Computed values

Q: What does HSE give for Cs2Na2HfS4 (C222)?
A: The cell length a is 6.676 Å, the b-axis length is 14.19 Å, the length of lattice vector c is 6.648 Å, the density is 3.262 g/cm3 and the mean distance to the closest neighbouring atom is 2.764 Å.